DFT results

1. CoRhNi6Cu6 (space group Pm): PET-OMat-S (machine-learned potential) compression modulus 166 GPa
2. Ni5Ru3 (space group Amm2, No. 38): DFT-LDA DOS within ~0.4 eV of EF 1.577 states/eV per atom